compound & space group & theory & occupation n_6d per Pu atom & occupation n_5f per Pu atom & centre of gravity of the occupied Pu 5f states with respect to the Fermi energy [eV] & occupation n_4s per As atom & centre of gravity of the occupied As 4s states with respect to the Fermi energy [eV] & occupation n_4p per As atom \\
\hline
Pu2AsS & R-3m & r²SCAN & 2.2 & 5.4 & -1.00 & 1.3 & -10.41 & 3.5 \\